Computed values

PBEsol gives Fe₂Pd₉Bi (space group #139) (I4/mmm-type order, 56% pairs of dissimilar atoms) a ΔHf of -0.1 eV per atom.